{"compound": "bare W(110)", "system": "Mo(CO)6 adsorbed on a full inhibitor layer of methanethiol (bound by MeSH → CH3S* + ½ H2; 8.1 per nm²), less one molecule per cell,, 1.48 nm² cell", "method": "r2SCAN+rVV10", "remark": "the reference layer relaxed to a lower form", "smallest separation between an O atom of the molecule and an H atom of an inhibitor [Å]": 2.57, "height of the precursor Mo atom above the topmost heavy atom of the undisturbed layer [Å]": 3.9, "net molecular charge in the adsorbed state (Bader partitioning) [e]": -0.10}